## HfO2:Ba (Pca2₁, 6.25% cation-site substitution, 3.12% of O sites vacant for charge balance), (001) film with εxx = εyy = +2% in the film plane, one Hf30Ba2O62 SQS supercell, homogeneous reversal via space group Pbcm, O atoms traversing the cation planes
r²SCAN+rVV10 results
remark: this method missed its lab check; real films switch at far lower fields
intrinsic Ec from the steepest slope of the path (forward): 17.2 MV/cm
intrinsic coercive field for backward switching, from the steepest slope of the energy path: 17.2 MV/cm

## ZrO2:Sc (Pca2₁, 12.5% cation-site substitution, 3.12% of O sites vacant for charge balance), (001) film with εxx = εyy = +2% in the film plane, one Zr28Sc4O62 SQS supercell, all polar units switched together via the tetragonal phase
DFT-LDA results
remark: the same calculation in r2SCAN+rVV10 missed its lab check; the polar phase is strongly distorted; probably an upper bound; the tetragonal structure is distorted; real films switch at far lower fields
intrinsic Ec from the steepest slope of the path (forward): 6.4 MV/cm
intrinsic coercive field for backward switching, from the steepest slope of the energy path: 5.4 MV/cm